Co2GaGe (space group Fm-3m), biaxially strained by +1.5% in the (001) plane
functional: rev-vdW-DF2
average DOS within approximately ±0.2 eV of the Fermi level: 0.443 states/eV per atom
average electron speed at the Fermi level: 4.285 10⁵ m/s
spin polarization around the Fermi energy: 24.08 %
maximum atom-resolved spin moment: 0.642 μ_B
total energy per atom referenced to zero strain: 3.635 meV per atom
mean in-plane stress σ∥ (positive = tensile): 3.425 GPa

LaSc2AlN4 (space group Pmmm)
functional: HSE06
volume: 12.4 Å3/atom